DFT results

transition-state theory on r2SCAN+rVV10 predicts that the reaction C5H13O2Si* + H2O → C5H14O3Si + H* at a full inhibitor layer of trimethoxy(propyl)silane (bound by Si(nPr)(OMe)3 + H* → SiC5H13O2* + CH4O; 2.8 per nm²) on OH-terminated amorphous SiO2 (4.1 OH nm⁻²) (surface cell area 1.45 nm², p = 10 Pa) (remark: this method missed its lab check on layers' densities and losses; one patch of a glass that a learned potential made; the loss may only thin the layer; the slab has a lower form) has a lg(r_net / s⁻¹) per site, competing pathways excluded, T = 150 °C of -10.8, a lg(r_net / s⁻¹) per site, competing pathways excluded, T = 250 °C of -8.7, a lg(r_net / s⁻¹) per site, competing pathways excluded, T = 350 °C of -7.3 and a lg(r_net / s⁻¹) per site, competing pathways excluded, T = 450 °C of -6.3.